Computed values

Task: estimate the HSE12 result for a two-dimensional crystal of Po2Bi2S (bilayer, one layer rotated by 180°, Po directly above Po).
Answer: calculated minimum direct energy gap 1.256 eV

Q: What does BEEF-vdW give for tetragonal Ru2Al3 (space group I4/mmm)?
A: The calculated band gap Eg is 0.0 eV.

Q: What does PBEsol give for BaHgGe (space group P63/mmc)?
A: The formation enthalpy is -0.6 eV/atom.

Task: estimate the OFR2 result for HgGeBiSb (space group P-4) (2 + 2 superlattice) (remark: doubtful: it includes the strain energy of another functional's geometry).
Answer: formation enthalpy 0.2 eV/atom

Q: What does r2SCAN give for monoclinic HfZrGe2 (space group P21/m) (4/4 superlattice)?
A: The density is 9.324 g cm⁻³, the mean NN distance is 2.690 angstrom, the cell parameter a is 7.031 angstrom, the b-axis length is 3.917 angstrom, the unit-cell parameter c is 10.73 angstrom and the lattice parameter β (conventional cell) is 90.01 degrees.

Task: estimate the HSE03 result for tetragonal MoPd2 (space group I4/mmm).
Answer: D(E) averaged from about 0.4 eV below to about 0.4 eV above EF 0.607 states/eV per atom

Q: What does r2SCAN give for Ca2ZrSiO6 (space group P4/mmm) (1 + 1 superlattice)?
A: The mean electronic dielectric constant ε∞ is 3.952, the static refractive index n(0) averaged over directions is 1.988 and the optical birefringence (extraordinary minus ordinary) is -0.067.

Task: estimate the r2SCAN result for WC-type MoN (space group P-6m2).
Answer: formation enthalpy -0.4 eV/atom
As measured, MoN (phase not stated) has a formation enthalpy of -17 kcal/mol.

Task: estimate the r2SCAN+D3(BJ) result for cubic CdO (space group Fm-3m).
Answer: density 8.181 g cm⁻³, mean NN distance 2.353 angstrom, cell parameter a 4.706 angstrom and mean interatomic distance between cadmium and its 2 nearest neighbouring atoms 2.353 angstrom
Experiment gives it a density of 8150 kg/m³, or 8.15 g/cm³ (cubic, 298 K) and a = 4.695 Å (298 K).

Task: estimate the PBEsol result for tetragonal ZrNb2N (space group P4/nmm).
Answer: power reflection coefficient at 589 nm 61.66 %, index of refraction at 589 nm 2.732, imaginary part of the refractive index at 589 nm 3.818, index of refraction at 193 nm 1.422 and imaginary part of the refractive index at 193 nm 2.258

Task: estimate the r2SCAN result for orthorhombic Li2MnCl4 (space group Cmmm).
Answer: formation enthalpy -1.9 eV/atom

Task: estimate the HSE06 result for orthorhombic La2Ni2Sn2SiGe (space group Amm2) (1/1 superlattice).
Answer: D(E) averaged from about 0.4 eV below to about 0.4 eV above EF 0.306 states/eV per atom

Task: estimate the HSE06 result for cubic HfCo4Zn (space group F-43m) (remark: doubtful).
Answer: magnetic moment per atom 1.1 Bohr magnetons per atom

Q: What does MGGAC give for hexagonal NbS2 (space group P63/mmc)?
A: The calculated band gap Eg is 0.0 eV.
In experiments on NbS2 (2H, P63/mmc), the band gap is 0 eV (a metal, no gap).

Task: estimate the LAK result for monoclinic Na2TiCrSe4 (space group P2/m).
Answer: magnetic moment per atom 0.5 Bohr magnetons per atom

Q: What does SevenNet-0 (machine-learned potential) give for orthorhombic HfScGa4 (space group Pmmm) (1/1 superlattice)?
A: The formation enthalpy is -0.5 eV/atom.

Q: What does PBEsol give for BaSrGa6Al2 (space group P4mm) (1 + 1 superlattice)?
A: The D(E) averaged from about 0.4 eV below to about 0.4 eV above EF is 0.283 states/eV per atom.

Q: What does PBEsol give for cubic TaRuCoAl (space group F-43m)?
A: The density is 11.17 g cm⁻³, the mean NN distance is 2.609 angstrom, the cell parameter a is 6.025 angstrom and the mean interatomic distance between tantalum and its 8 nearest neighbouring atoms is 2.609 angstrom.

Q: What does AM05 give for W3Sn (space group Pm-3n)?
A: The D(E) averaged from about 0.4 eV below to about 0.4 eV above EF is 0.500 states/eV per atom.

Task: estimate the HSE06 result for monoclinic Mg2SnSiN4 (space group Cm) (1/1 superlattice).
Answer: atomic volume 12 A^3/atom

Task: estimate the PBEsol+DMFT result for monoclinic CoIrPt2Cu2 (space group C2/m) (1/1 superlattice).
Answer: maximum dynamically screened moment of a d shell in the paramagnetic state 1.534 μB, maximum equal-time d-shell moment 1.844 μB and QP mass enhancement 2.655

Task: estimate the r2SCAN-L result for MoAu3 (space group I4/mmm) (remark: doubtful: it includes the strain energy of another functional's geometry).
Answer: formation enthalpy 0.4 eV/atom

Q: What does SCAN give for hexagonal MoAs (space group P-6m2)?
A: The D(E) averaged from about 0.4 eV below to about 0.4 eV above EF is 0.413 states/eV per atom.

Q: What does PET-OMAD-S (machine-learned potential) give for In2GaAlSb4 (space group Cm)?
A: The formation enthalpy is -0.1 eV/atom.